First-principles data

compound; method; remark; 298 K activation enthalpy for the singlet channel measured from the separated-reactant asymptote [kJ mol⁻¹]
gas-phase formation of RhI(CO)₄ and H₂ from RhH(CO)₄ and HI by protonolysis; PW6B95-D3(BJ)//ωB97X-D3(BJ); the same calculation in ωB97M-V missed its lab check on activation energies; 99.6
exchange reaction Al(CH₃)₂Cl(g) + SiH₂Cl₂(g) → AlH(CH₃)Cl(g) + SiHCl₂CH₃(g); ωB97M-V//ωB97X-D3(BJ); not checked against measurements; 80.0